DFT results

According to DFT (PBEsol), EuPd2Pt2Ag in Imm2, orthorhombic has a density of electronic states g(E) within roughly 0.2 eV on either side of the Fermi level of 2.165 states/eV per atom, a spin polarisation in the vicinity of the Fermi level of 66.26 %, a polycrystalline shear modulus in the Voigt-Reuss-Hill approximation of 63.62 GPa, a Hill-averaged Young's modulus of 167.7 GPa, a maximum local spin moment of 6.574 μ_B and a Poisson's ratio νH in the Hill approximation of 0.318.
According to DFT (PBEsol), LiRhAl2 in Fm-3m, cubic has a density of electronic states g(E) within roughly 0.2 eV on either side of the Fermi level of 0.367 states/eV per atom, a ⟨vF⟩ of 8.206 10⁵ m/s, a Drude plasma energy ħω_p averaged over directions of 7.181 eV and an orientation-averaged ρλ product of 8.322 10⁻¹⁶ Ω m².
According to DFT-LDA, PdAu2Zn in I-4m2, tetragonal has a density of electronic states g(E) within roughly 0.2 eV on either side of the Fermi level of 0.252 states/eV per atom and a ⟨vF⟩ of 10.63 10⁵ m/s.
According to optPBE-vdW, LaYAg2 in P4/mmm, tetragonal has a density of electronic states g(E) within roughly 0.2 eV on either side of the Fermi level of 0.911 states/eV per atom and a ⟨vF⟩ of 3.919 10⁵ m/s.
At the DFT (PBEsol) level, W4Rh in I4/m, tetragonal shows a density of electronic states g(E) within roughly 0.2 eV on either side of the Fermi level of 1.054 states/eV per atom, a polycrystalline shear modulus in the Voigt-Reuss-Hill approximation of 102.2 GPa, a Hill-averaged Young's modulus of 276.1 GPa, a C11 of 449.2 GPa, a C12 of 198.0 GPa and a C13 of 270.2 GPa.
According to r2SCAN meta-GGA, WC-type MoP (under uniaxial strain of +0.8% in the [1-100] direction) has a density of electronic states g(E) within roughly 0.2 eV on either side of the Fermi level of 0.384 states/eV per atom, a ⟨vF⟩ of 6.259 10⁵ m/s, a strain energy Es of 0.853 meV atom⁻¹ and a σ_uniaxial (tensile > 0) of 2.349 GPa.
At the MS-B86bl level, ZrGa2Ge in P4/mmm, tetragonal shows a density of electronic states g(E) within roughly 0.2 eV on either side of the Fermi level of 0.444 states/eV per atom.
According to SG4, HfTi5C3 in P31m, trigonal has a density of electronic states g(E) within roughly 0.2 eV on either side of the Fermi level of 0.726 states/eV per atom.
At the DFT (PBEsol) level, Mg2Co3Ga in R-3m (+1% biaxial strain in the (0001) plane) shows a density of electronic states g(E) within roughly 0.2 eV on either side of the Fermi level of 0.933 states/eV per atom, a spin polarisation in the vicinity of the Fermi level of -55.10 %, a maximum local spin moment of 1.269 μ_B, a strain energy Es of 2.305 meV atom⁻¹ and an average in-plane stress (tensile positive) of 2.498 GPa.
According to HSE06 hybrid DFT, Y2NiZnSi2 in Pmm2 (at 7.5 GPa) (remark: doubtful: the cell's symmetry or starting geometry may have kept it from a lower structure) has a density of electronic states g(E) within roughly 0.2 eV on either side of the Fermi level of 0.420 states/eV per atom.
At the DFT-LDA level, SrRh2Sn2 in I4/mmm, tetragonal (at the lattice parameters of SrAg2Sn2) shows a density of electronic states g(E) within roughly 0.2 eV on either side of the Fermi level of 0.785 states/eV per atom.
At the r2SCAN meta-GGA level, TiIrRhGa in F-43m, cubic shows a density of electronic states g(E) within roughly 0.2 eV on either side of the Fermi level of 0.928 states/eV per atom, a ⟨vF⟩ of 2.418 10⁵ m/s, a Drude plasma energy ħω_p averaged over directions of 3.638 eV and an orientation-averaged ρλ product of 10.31 10⁻¹⁶ Ω m².